DFT results

Sc4SiS2 [Cmcm, No. 63] by r²SCAN => permittivity at 633 nm (ε1) 3.4, permittivity at 633 nm (ε2) 11
SrZrIr2Al [I-4m2] by r²SCAN => permittivity at 633 nm (ε1) 8.2, permittivity at 633 nm (ε2) 20
Y2IrPtC [P4/mmm, No. 123] by r²SCAN => permittivity at 633 nm (ε1) -0.44, permittivity at 633 nm (ε2) 14
Au(SeH)Se [C2/m] by r2SCAN+rVV10 => permittivity at 633 nm (ε1) 8.4, permittivity at 633 nm (ε2) 23
Sr3Pt2Si2 [Immm, No. 71] by r²SCAN => permittivity at 633 nm (ε1) -6.7, permittivity at 633 nm (ε2) 12
Mg2Cu5Zn5 [Pmmm, No. 47] by r²SCAN => permittivity at 633 nm (ε1) -19, permittivity at 633 nm (ε2) 17
Sr2Cu4SnAs3 [P-4m2, No. 115] by r²SCAN => permittivity at 633 nm (ε1) 3.8, permittivity at 633 nm (ε2) 5.8
RhPdZnSn [I-4m2] by r²SCAN => permittivity at 633 nm (ε1) -0.62, permittivity at 633 nm (ε2) 9.6